[LAK] rhombohedral HfTaNb2N4 (R-3m, rhombohedral): density of electronic states g(E) within roughly 0.2 eV on either side of the Fermi level = 0.357 states/eV per atom
[r2SCAN+D3(BJ)] Li2Sn (Fm-3m), on the lattice of Mg2Sn: density of electronic states g(E) within roughly 0.2 eV on either side of the Fermi level = 0.693 states/eV per atom, Fermi velocity averaged over the Fermi surface = 6.245 10⁵ m/s
[DFT-PBE] cubic elemental ruthenium (Ru) (Fm-3m, cubic): density of electronic states g(E) within roughly 0.2 eV on either side of the Fermi level = 1.107 states/eV per atom, Fermi velocity averaged over the Fermi surface = 6.668 10⁵ m/s, GH = 190.3 GPa, Hill Young's modulus EH = 473.6 GPa, elastic stiffness coefficient c11 = 477.6 GPa, elastic stiffness coefficient c12 = 224.8 GPa [experimental value: Ru (P63/mmc): shear modulus 172 GPa, Young's modulus 411.88 GPa]
[DFT-PBEsol] rhombohedral CoNiSi4 (R-3m, rhombohedral), +2% biaxial strain in the (0001) plane: density of electronic states g(E) within roughly 0.2 eV on either side of the Fermi level = 0.193 states/eV per atom, energy difference ΔE with respect to the unstrained lattice = 11.22 meV atom⁻¹, half-trace of the in-plane stress tensor (compression negative) = 6.878 GPa